Simulation summary

Ca$_{3}$MgRh$_{4}$N$_{4}$ (calcium magnesium rhodium nitride) (I-42m, No. 121) by MS-B86bl → cell volume per atom 15.7 Å³ per atom
ZnGa$_{2}$Se$_{2}$ (zinc gallium selenide) (C2/m, No. 12), at the lattice parameters of HgGa$_{2}$Se$_{2}$ by HSE06 (remark: doubtful: it relaxed to a cell whose proportions differ from the given one's by over 8%) → calculated minimum direct band gap 2.016 eV
Mg$_{3}$Hf$_{2}$TiIr$_{3}$Ga$_{3}$ (Imm2, No. 44), +3.6% (001) biaxial strain by vdW-DF2 → calculated band gap 0.72 eV
Ga$_{4}$PSb$_{3}$ (Cm, No. 8) by r2SCAN → lattice parameter a 15.66 Å, cell length b 4.203 Å, length of lattice vector c 7.281 Å, mass density 5.281 g cm⁻³, average nearest-neighbour interatomic distance 2.516 Å, lattice angle β of the conventional cell 117.6 deg
KAsF$_{4}$ (C2, No. 5), +1.5% (001) biaxial strain by r2SCAN (remark: without LO-TO splitting) → highest phonon wavenumber at q = 0 (without LO–TO splitting) 619 cm^-1
Ta-Ir-Rh-Zn compound TaIrRhZn (I-4m2, No. 119), [001] axis strained uniaxially by -0.75% by LAK → density of electronic states g(E) within roughly 0.2 eV on either side of the Fermi level 0.253 states/eV per atom, average Fermi velocity 7.504 10⁵ m/s, energy relative to the unstrained structure 0.458 meV/atom, uniaxial normal stress (compression negative) -1.446 GPa
KCdSbCl$_{6}$ (P312, No. 149), -2% (0001) biaxial strain by HSE06 → cell volume per atom 31.5 Å³ per atom
Nb-Ru compound NbRu$_{3}$ (Pmm2, No. 25) by r2SCAN → cell volume per atom 14.5 Å³ per atom